| Formula | Space group | Case | Method | Remark | Result |
|---|---|---|---|---|---|
| otherwise H-covered Si(001)-2×1 | - | band of the bend of SiH bonded to Cl and two Si (mixed with the wag of SiH2 bonded to two Si; the lower in wavenumber of 2 such; one mode per cell) at the reacting site before the step Cl* + H* → HCl(g) (with one atom from each of two neighbouring top atoms that aren't dimerised (SiH-Cl and SiH-H); each site atom also has an outer H), 2.4 nm² cell | PBEsol | - | harmonic vibrational frequency 608 cm⁻¹ |
| monoclinic HfO₂ | P2₁/c | complex formed by the nitrogen interstitial and the nitrogen interstitial, charge +4, Ci symmetry, local vibrational mode: the 2nd highest of 5, shared by the defect's N and N | RPBE at r2SCAN's lattice | its lab check passed, but had no case like this | harmonic frequency 952 cm⁻¹ |
| Si₀.₂₅Ge₀.₇₅(001)(2×1) with chemisorbed H on all spectator sites | - | band of the umbrella of SiH3 bonded to Si (2 modes per cell) at the reacting site after the step Si2H6(g) → SiH3* + SiH3* (at the two atoms of one dimer (bare Si and bare Si)), cell area 2.5 nm² | PBEsol | the product may have lower forms | ω_harm (intensity-weighted mean) 803 cm⁻¹ |
| gaseous WCl3 | - | name: tungsten trichloride | ωB97X-D3(BJ) | - | harmonic vibrational frequency of mode 1 of 6 (ascending order) 73 cm⁻¹; harmonic vibrational frequency of mode 2 of 6 (ascending order) 98 cm⁻¹; harmonic vibrational frequency of mode 3 of 6 (ascending order) 98 cm⁻¹; harmonic vibrational frequency of mode 4 of 6 (ascending order) 406 cm⁻¹; harmonic vibrational frequency of mode 5 of 6 (ascending order) 428 cm⁻¹; harmonic vibrational frequency of mode 6 of 6 (ascending order) 428 cm⁻¹ |
| alpha-Al2O3 | R-3c | C on O's site, charge -1, C2 symmetry, local vibrational mode: the highest of 2 | HSE06 at r2SCAN's lattice | its lab check passed, but had no case like this | harmonic frequency 978 cm⁻¹ |
| low quartz (SiO₂) | - | carbon interstitial, charge -1, C1 symmetry, local vibrational mode: the 2nd highest of 2, an asymmetric Si-C-Si stretch, in a phonon gap | HSE06 at r2SCAN's lattice | its lab check passed, but had no case like this | harmonic frequency 1023 cm⁻¹ |
| gaseous ZnHF | - | name: fluorohydridozinc | ωB97X-D3(BJ) | - | harmonic vibrational frequency of mode 1 of 4 (ascending order) 472 cm⁻¹; harmonic vibrational frequency of mode 2 of 4 (ascending order) 476 cm⁻¹; harmonic vibrational frequency of mode 3 of 4 (ascending order) 661 cm⁻¹; harmonic vibrational frequency of mode 4 of 4 (ascending order) 2032 cm⁻¹ |
| C | Fd-3m | interstitial O, charge 0, C2 symmetry, local vibrational mode: the 2nd highest of 2 found about its light atoms, mostly of atoms other than the defect's O | r2SCAN | - | harmonic frequency 1473 cm⁻¹; harmonic LVM frequency with the defect's ¹⁶O replaced by ¹⁸O 1470 cm⁻¹ |